HSEsol gives Ge3As2Sb (C2/m, no. 12) ((001) biaxial strain, ε∥ = +3%, ε⊥ = 0) a calculated Eg^dir of 0.596 eV.